First-principles data

r2SCAN ΔSCF on r2SCAN+rVV10 geometries gives a surface Ru atom (bonded to O and 9 Ru, and to Cl of the adsorbate; 1.1 Å below the adsorbate-free surface's top heavy atom; one of 2 alike) beside intact adsorbed MoOCl4 on Ru(0001), with a quarter layer of O in hcp hollows (2×2) (coverage 0.99 per nm²) (remark: its lab check passed, but had no case like this; at best metastable, as a reacted form is lower) a core-level Ru 3d5/2 binding energy (from the Fermi level, calibrated to one measured line) of 280.15 eV, a core-level Ru 3d5/2 binding-energy shift (relative to the substrate's own line) of 0.15 eV, an initial-state part of the Ru 3d5/2 shift (relative to the substrate's own line) of 0.19 eV and a final-state (screening) part of the Ru 3d5/2 shift (relative to the substrate's own line) of -0.04 eV.